- a-SiO2 slab with 4.1 surface OH per nm², TiBr4 adsorbed, 1.45 nm² surface unit cell: transition-state theory on r2SCAN+rVV10 (remark: not checked against measurements; one patch of a glass that a learned potential made; the reference surface relaxed to a lower form; the slab has a lower form) Arrhenius E_des for intact molecular desorption at 250 °C 0.66 eV, log10 of the prefactor of molecular desorption in s⁻¹ at 250 °C 17.4, lg(k_des/s⁻¹), molecular desorption, T = 150 °C 9.6, lg(k_des/s⁻¹), molecular desorption, T = 250 °C 11.1, lg(k_des/s⁻¹), molecular desorption, T = 350 °C 12.1, lg(k_des/s⁻¹), molecular desorption, T = 450 °C 12.8